Simulation summary

Cd₂Si₂AsP₃ (No. 5), with the lattice vectors of Cd₂Ge₂AsP₃; DD-r2SCANH; calculated direct gap E_g,dir: 2.123 eV